## triclinic Bi8GaB23S48 in P1
r2SCAN meta-GGA results
energy of formation: -0.46 eV/atom

## Ti3N2H in C2/m
r2SCAN meta-GGA results
energy of formation: -1.48 eV/atom

## tetragonal CaLuON in P4/mmm
HSE06 hybrid DFT results
energy of formation: -2.35 eV/atom

## K4MgMoN4 in Pban
DFT (PBEsol) results
energy of formation: -0.39 eV/atom

## rock-salt ScBi
r2SCAN meta-GGA results
energy of formation: -0.84 eV/atom

## monoclinic CsSbAsF7 in Cm
r2SCAN meta-GGA results
energy of formation: -2.54 eV/atom

## Na3Cu4Se4 in C2/m
r²SCAN+rVV10 results
energy of formation: -0.68 eV/atom

## tetragonal PbI4 in I-42m
optB86b-vdW results
energy of formation: -0.14 eV/atom

## Pb2InNbO6 in R3
HSE06 hybrid DFT results
energy of formation: -1.80 eV/atom

## tetragonal Ba3TiO4(O2) in P4/mmm
r2SCAN meta-GGA results
energy of formation: -2.88 eV/atom

## monoclinic C3SeCl in P2/c
r²SCAN+D4 results
energy of formation: 0.23 eV/atom

## tetragonal CrS in P42/mmc
r2SCAN meta-GGA results
energy of formation: -0.79 eV/atom
lab value: CrS (phase not stated): formation enthalpy = -155.7 kJ/mol (298 K)

## Li2BaGeSe4 in I-42m
r²SCAN+rVV10 results
energy of formation: -1.34 eV/atom

## MgCu in Pm-3m, no spin
r2SCAN meta-GGA results
energy of formation: -0.06 eV/atom

## triclinic Rb4Ga4SiBr12 in P1
r²SCAN+rVV10 results
energy of formation: -1.28 eV/atom

## cubic PtGaSi in F-43m
DFT (PBEsol) results
energy of formation: -0.55 eV/atom